DFT results

HSE06 run on ordered In0.5Al0.5Sb [I-42d, tetragonal] finished: calculated band gap = 1.26 eV